Q: What does r²SCAN shifted to the HSE06 gap give for Be2 Se1 Te1 (P-4m2)?
A: The calculated excess of the optical onset over the energy gap is 1.08 eV, the E_onset (direct absorption, α = 10/μm) is 4.96 eV, the optical absorption coefficient for vertical transitions at a wavelength of 589 nm is 0.00 per μm and the η_max of an ideal 0.5 μm thick solar cell (direct transitions only) is 2.3 %.

Task: estimate the r²SCAN shifted to the HSE06 gap result for Er5 O12 Ru2 (C2/m) (remark: 4f levels left out).
Answer: calculated excess of the optical onset over the energy gap 0.14 eV, E_onset (direct absorption, α = 10/μm) 2.58 eV, optical absorption coefficient for vertical transitions at a wavelength of 589 nm 0.00 per μm and η_max of an ideal 0.5 μm thick solar cell (direct transitions only) 13.1 %